With r2SCAN meta-GGA, we obtain for the Hf_Y–O_i center in cubic Y2O3 (Ia-3, cubic) (charge -1, C1 symmetry) a length of the defect's O-Hf bond of 2.057 Å and a total spin magnetic moment of 0 Bohr magnetons.

With rev-vdW-DF2, we obtain for atomic F adsorbed on Si-terminated Mo3Si(110) precovered with 14.8 F per nm² (1.35 nm² cell) (remark: the surface itself rearranges; the layer has a lower arrangement that the search missed; may include a further rebuilding of the surface) a shortest F-Si distance (adsorbate F, surface Si) of 1.69 Å and a shortest F-Mo distance (adsorbate F, surface Mo) of 2.28 Å.

Calculations on the gas-phase dissociative ionization e⁻ + Hf(OMe)4(thf) → Hf(OMe)3(thf)⁺ + OCH3 + 2 e⁻ (thf: tetrahydrofuran) with PBE0-D3(BJ)//ωB97X-D3(BJ) (remark: not checked against measurements) yield a thermochemical reaction threshold ΔE(0 K) of 8.74 eV.

Calculations on the reaction Si-C + HBr → Si-Br + H-C of one molecule with one Si-C bond in organosilicate glass (SiCOH) with CH2 as a quarter of its bridges (modelled as Si32C16O48H32) (at one 1.87 Å bond picked for a low transition state, with the attacked Si bonded to 2 O and 2 C, and the leaving C to 2 H and 2 Si at angles of 109°, 110° and 111° to the bond) with PBE0-D3(BJ) on r²SCAN+rVV10 geometries (remark: not checked against measurements; the glass is a bond-switching model) yield an energy of the unreacted molecule adjacent to the bond vs. the isolated molecule and guest-free glass of -0.54 eV.

With harmonic transition-state theory on rev-vdW-DF2, we obtain for the reaction AlH(N(CH3)3)* → AlH* + N(CH3)3* on Al-terminated D023-ZrAl3(110) (remark: this method missed its lab check on barriers) a log10(k_f/s⁻¹) at 200 °C of 6.9, a log10(k_f/s⁻¹) at 300 °C of 8.1, a log10(k_f/s⁻¹) at 400 °C of 8.9 and a lg(k_rev/s⁻¹) at 300 °C, site-normalised, unit coverages of 6.9.

Calculations on polar orthorhombic (Pca21) ZrO2 ((011) film at -1% biaxial strain, uniform polarization reversal with the polar and spacer layers swapping roles) with DFT (PBEsol) (remark: the same calculation in r2SCAN+rVV10 missed its lab check; real films switch at far lower fields) yield an intrinsic E_c from the steepest slope of the path (forward) of 10.0 MV/cm and a theoretical intrinsic coercivity from the steepest slope of the polarization-reversal path, backward of 10.0 MV/cm.

With r²SCAN molecular dynamics, we obtain for one impact of a neutral 50 eV Ar atom on bare Si(100), with buckled dimers (p(2×2)) (incident at 30° from the normal, on a line that passes 0.69 Å from Si at the top and 1.27 Å from Si 1.4 Å below the top, slab at 0 K, depths below the host's highest atom, negative above it) (remark: one trajectory, not a mean) a PE gain (t = 562.3 fs) of 22.43 eV and a PE gain (t = 688.3 fs) of 20.07 eV.

With r2SCAN meta-GGA, we obtain for a single aluminum vacancy near the interface of fully strained Al0.25Ga0.75N on (0001)-oriented GaN (1.0 Å into the Al0.25Ga0.75N from interface 2, the N face, (000-1), of GaN against Al0.25Ga0.75N, at a site bonded to 4 N) (remark: one site in one model; one charge is only metastable; the defect moves or rebonds away from this site; a broken-symmetry spin state; the same calculation in HSE06 missed its lab check) a (+2/+1) charge transition level above the VBM of GaN of -0.05 eV.

With DD-r²SCAN, we obtain for a pair made of a Cl atom occupying a C lattice site and a vanadium atom occupying a Si lattice site in 4H-SiC (on the quasi-cubic site of C and the quasi-cubic site of Si, net spin 3 μB at charge +1 and 2 μB at charge 0) (remark: the spin is unsure; such values missed their lab check) a luminescence band width at 0 K for capture of a hole by the defect with charge 0 of 0.48 eV.

Calculations on an H atom (neighbours Ga at 1.82 Å (which has 4 O), In at 2.10 Å (5 O); nearest O at 2.35 and 2.55 Å) at interstitial H (charge -1; as H on metal; nearest metals Ga at 1.8 Å, In at 2.1 Å, Ga at 2.5 Å, Zn at 2.6 Å and Ga at 2.6 Å) in amorphous oxide with a metal composition of In:Ga:Zn = 1:3:2 with LAK on r²SCAN geometries (remark: such values missed their lab check, which had only other elements; a learned potential made the glass; usually not the lowest form at this charge) yield a ²H C_Q of 0.024 MHz and an electric field gradient asymmetry parameter of 0.80.

With LAK on r²SCAN geometries, we obtain for BP (F-43m) with a substitutional germanium concentration of 1.3×10²¹ cm⁻³ (3.12% of the boron sublattice) (periodic array of neutral dopants, at the undoped r2SCAN lattice, no spin-orbit coupling) (remark: not checked against measurements) a band velocity at E_F normalised to the undoped value after correction for band folding by the dopant array of 1.01, a spectral weight of the band crossing E_F after unfolding of 81 %, a fraction of the band's weight on germanium at the Fermi surface of 6.3 % and a wavefunction weight of the undoped band on the replaced atom at k_F of 1.2 %.

With PBEsol ΔSCF on HSE06 geometries, we obtain for a Hf atom (bonded to 7 O at 2.01 to 2.71 Å; 2.7 Å from the defect's centre; 3.9 Å into the amorphous HfO2 from the interface) at interstitial H (charge +1; 1.8 Å into the amorphous HfO2 from the interface) in a stack of amorphous HfO2 on amorphous InGaZn4O7 (remark: atoms' shifts narrowly missed their lab check; one small model of the interface; the frozen core made Hf's shifts 21% too large in test molecules) a change in the same atom's Hf 4f binding energy on introducing the defect of 0.48 eV, a ΔE_B^initial(Hf 4f) vs. the same atom without the defect of 0.50 eV and a final-state contribution to the Hf 4f core-level shift relative to the same atom without the defect of -0.02 eV.

With PBEsol on r²SCAN geometries, we obtain for vacancy-mediated migration of Os in AlRh (Pm-3m, cubic) (starting from Os on Al's site and a vacancy of Al, whose lowest pair has Os moved to Rh's site) (remark: the same calculation in r2SCAN missed its lab check; an upper bound) an E_a for diffusion at constant c_v of 1.88 eV.

Calculations on H3PO4-facilitated water attack on cluster-modeled SiGe (SiH2(GeH3)-OH) with Si-O bond rupture in an aqueous medium (3 further explicit waters, etchant at 1 mol/L, associative path) with ωB97M-V/C-PCM//B3LYP-D4 (remark: this method missed its lab check; in ωB97M-V/SMD it lies below a neighboring minimum, so is no barrier from that side) yield a first transition-state free energy with respect to infinitely separated reactants (silicon–oxygen bond formation and hydrogen transfer, 25 °C) of 53.2 kJ mol⁻¹ and a ΔG‡ of the second TS (Si–O scission with H transfer, 25 °C) measured from the separated reactants of 57.4 kJ mol⁻¹.

Calculations on the etch step (*Ge)GeF3 → *GeF + GeF2(g) (GeF2 leaving; once the site has reacted with 2 HF) on (100) germanium with a 2×1 dimer reconstruction and every dimer atom singly H-terminated (1.28 nm² cell) with r²SCAN+rVV10 (remark: may include the relief of strain in an etched pit) yield a zero-point correction to the reaction energy to the separated products of -0.06 eV.

With PBEsol ΔSCF on r²SCAN+rVV10 geometries, we obtain for an N atom (bonded to 2 C and Mo, and to Hf of the surface; one of 2 alike) of intact adsorbed Mo(NtBu)2(NMe2)2 on monoclinic HfO2(-111) hydroxylated to 2.3 bridged and 2.3 terminal OH groups/nm² (coverage 0.57 per nm²) (remark: not checked against measurements) a N 1s CLS relative to N bonded to 2 C and one Mo in free bis(tert-butylimido)bis(dimethylamido)molybdenum of -0.27 eV.

With r²SCAN ΔSCF on r²SCAN+rVV10 geometries, we obtain for a surface Co atom (bonded to 9 Co, and to 2 C and Co of the adsorbate; 0.3 Å above the adsorbate-free surface's top heavy atom) beside the adsorbed product of the step CCTBA → CO* + C11H10Co2O5* (CCTBA dissociates at its Co-C bond) on clean Co(0001) (coverage 1.19 per nm²) (remark: its lab check passed, but had no case like this; the product may have lower forms; about the mean of a spin-split line) a ΔBE(Co 2p3/2) vs. the substrate peak of -0.33 eV, a Co 2p3/2 core-level shift excluding final-state screening, relative to the same line of the substrate of -0.20 eV and a Co 2p3/2 final-state shift vs. the substrate line of -0.13 eV.

Calculations on an O atom (bonded to 1 Ga and 3 Zn; 2.94 Å from the defect) at interstitial H (charge -1; as a hydroxyl; nearest metals Zn at 2.5 Å, Zn at 2.6 Å, Zn at 2.7 Å, Zn at 2.8 Å and Zn at 2.9 Å) in amorphous gallium zinc oxide with an atomic Ga:Zn ratio of 1:5 with HSE06 on r²SCAN geometries (remark: such values missed their lab check; a learned potential made the glass; metals trap two of the electrons, and in HSE06 such forms are almost never as stable as charge +1; includes a lasting rearrangement of the glass) yield a nuclear quadrupole coupling constant C_Q of ¹⁷O of -3.25 MHz.

Calculations on the reaction O-Sn(OMe)3* + H2O → O-Sn(OH)(OMe)2* + MeOH (co-reactant's ligand exchange; following O-H* + Sn(OMe)4 → O-Sn(OMe)3* + MeOH; the grafted Sn is bonded to one O and one OH of the surface) on hydroxylated (0001) surface of wurtzite-type ZnO, bearing 5.6 bridging OH groups per square nanometre (1.08 nm² cell) with r²SCAN+rVV10 (remark: the polar slab has an unscreened field) yield a d(H–O) at the TS (bond formed) of 1.24 Å, a d(Sn–O) at the TS (bond formed) of 2.18 Å, a R(O-H) in the transition-state geometry, bond broken of 1.21 Å, a R(Sn-O) in the transition-state geometry, bond broken of 2.16 Å and a lower bound on the imaginary frequency of the transition state of 779 1/cm.

With r²SCAN+rVV10, we obtain for the reaction Ga(acnac)* + Cl* + Hacnac(g) → Ga(acnac)2* + HCl(g) (acnac = 4-iminopent-2-en-2-olate) at a top Ga atom (originally bonded to 3 N and 2 Cl) on GaN(0001) with Cl at three quarters of a monolayer relative to the top Ga layer (1.05 nm² cell) (remark: not checked against measurements; a state is an ion pair, not a neutral adsorbed molecule; a state may be metastable; crowded by its periodic images; the polar slab has an unscreened field) a reaction energy of the ligand uptake step of 2.52 eV.

With HSE06 hybrid DFT, we obtain for an oxygen vacancy close to the Ge(001)–GeO2 interface in structural model 2 (1.5 Å into the Ge from interface 1, total charge 0, reaction: Ge-Ge + H2 → Ge-H + H-Ge) (remark: one path at one site in one model; the products have a lower arrangement; not checked against measurements) an energy of the reaction-path end point relative to the neutral site and H2 at infinite separation of 1.31 eV.

With HSE06 on r²SCAN+rVV10 geometries, we obtain for zinc- and hafnium-codoped wurtzite Al0.75Sc0.25N, with 4.17% and 4.17% of cation sites occupied, respectively (stress-free, one quasi-random Al32Sc12Hf2Zn2N48 cell, lowest unconstrained path found for polarization reversal in 48 formula units) (remark: not checked against measurements) a ferroelectric switching energy barrier of 64.9 meV per formula unit.

Calculations on gaseous V(C16H22Si2) (C16H22Si2 has SMILES C[Si](C)(c1ccccc1)[Si](C)(C)c1ccccc1) (from the crystal with space group Pnma, 4 formula units per primitive cell) with r²SCAN on an unrelaxed geometry taken from a crystal yield an energy of the S = 3/2 state relative to the S = 1/2 state of 186 kJ mol⁻¹.

Calculations on an O atom (bonded to 2 In and 1 Ga; to 2 In and 2 Ga without the defect; 3.47 Å from the defect) at interstitial H (charge +1; as a hydroxyl; nearest metals Ga at 2.4 Å, Ga at 2.5 Å, In at 2.6 Å, Ga at 2.9 Å and In at 3.3 Å) in amorphous indium gallium oxide with an atomic In:Ga ratio of 1:2 with r2SCAN meta-GGA (remark: such values missed their lab check; a learned potential made the glass; includes a lasting rearrangement of the glass) yield a nuclear quadrupole coupling constant C_Q of ¹⁷O of 4.96 MHz and an electric field gradient asymmetry parameter of 0.78.

Calculations on Al- and Mo-codoped o-Hf0.5Zr0.5O2 (Pca2₁), Al at 12.5% and Mo at 6.25% of the cation sublattice (stress-free, one quasi-random Hf13Zr13Al4Mo2O64 cell) with DFT (PBEsol) (remark: not checked against measurements) yield an a lattice parameter of 5.261 Å, a unit-cell parameter b of 4.986 Å and a unit-cell edge c of 5.023 Å.

With PBEsol ΔSCF on r²SCAN+rVV10 geometries, we obtain for a C atom (in C5H14NOSn; bonded to 3 H and N; one of 2 alike) of the adsorbed product of the step O-Sn(iPr)(NMe2)2* + H2O → O-Sn(iPr)(NMe2)(OH)* + HNMe2 (earlier: Sn(iPr)(NMe2)3 binds at O-H and loses NMe2 as HNMe2) on a-InGaZnO4 (6.9 OH/nm²) (coverage 0.86 per nm²) (remark: its lab check passed, but had no case like this; one small patch, and a learned potential made the glass; the surface is metastable, as it has a lower form; the product may have lower forms) a C 1s core ionization energy (relative to the vacuum level of the surface with no adsorbate, calibrated using one experimental peak) of 290.39 eV.

With RPBE at r²SCAN's lattice, we obtain for As on Ga's site next to B on Ga's site in zinc-blende GaAs (F-43m) (charge +1, Cs symmetry, local vibrational mode: the 3rd highest of 3) a harmonic frequency calculated in the 64-atom host supercell with one k-point of 514 1/cm.

With PBE0-D3(BJ) on r²SCAN+rVV10 geometries, we obtain for the reaction Sn-O + HF → Sn-F + H-O of one molecule with one Sn-O bond in amorphous-phase ZnSnO3 (at one 2.04 Å bond picked as typical, with the attacked Sn bonded to 6 O, and the leaving O to 2 Sn and 1 Zn at angles of 127° and 128° to the bond) (remark: the same calculation in r2SCAN+rVV10 missed its lab check on reaction energies; a learned potential made the glass; other bonds change too; the search is unsure in glasses with a metal; the molecule falls apart with no barrier; the attacked bond doesn't fully break; includes a lasting rearrangement of the glass) a reaction energy relative to the gas-phase molecule and the pristine glass (negative = exothermic) of 0.28 eV.

Calculations on BAs (F-43m, cubic) (in compression along [110], other stresses relaxed) with RPBE (remark: not checked against measurements) yield a theoretical compressive strength at the first true-stress peak of 71.6 GPa and an engineering compression strain ε_peak corresponding to the peak stress of 18 %.

With HSE06 on r²SCAN geometries, we obtain for the 18 In atoms in amorphous oxide with a metal composition of In:Ga:Zn = 1:1:2 (defect-free, quenched sample 7) (remark: such values missed their lab check, which had only other elements; a learned potential made the glass) a site-averaged absolute value of C_Q for ¹¹⁵In (all In sites) of 216 MHz, an average absolute nuclear quadrupole coupling constant (C_Q) of ¹¹⁵In for the 6 sites with 5-fold oxygen coordination of 225 MHz and an average absolute nuclear quadrupole coupling constant (C_Q) of ¹¹⁵In for the 11 sites with 6-fold oxygen coordination of 209 MHz.

With HSE06 on r²SCAN geometries, we obtain for an O atom (bonded to 4 In; 2.89 Å from the defect) at an O vacancy holding two H (charge +2; as one H on metal and a hydroxyl; the missing O was bonded to 3 In and 1 Zn; nearest metals In at 2.1 Å, In at 2.3 Å, Zn at 2.3 Å, In at 2.6 Å and Ga at 3.3 Å) in amorphous In-Ga-Zn oxide (In:Ga:Zn = 4:1:1) (remark: such values missed their lab check; a learned potential made the glass) a nuclear quadrupole coupling constant C_Q of ¹⁷O of -1.72 MHz.

Calculations on a shorted capacitor of polar (Pca21) ZrO2 (001) between O-ended RuO2(100) electrodes (8 cation planes thick, rutile RuO2 strained to fit the film, abrupt single-domain model, polarization counted from cubic fluorite, polarized from bottom to top, with one O moved from the film's outermost layer into the electrode at the top interface, one per 80 Å², neutral cell, planes counted from the interface that the polarization points away from) with r²SCAN+rVV10 (remark: not checked against measurements; an electrode reconstructed; the film's middle turned into the tetragonal phase) yield a plane-resolved DOS at E = E_F in cation plane no. 1 of 0.034 per eV per cation, a plane-resolved DOS at E = E_F in cation plane no. 2 of 0.0017 per eV per cation, a plane-resolved DOS at E = E_F in cation plane no. 3 of 0.00015 per eV per cation, a plane-resolved DOS at E = E_F in cation plane no. 4 of 1.6e-05 per eV per cation, a plane-resolved DOS at E = E_F in cation plane no. 5 of 1.5e-05 per eV per cation and a plane-resolved DOS at E = E_F in cation plane no. 6 of 0.00016 per eV per cation.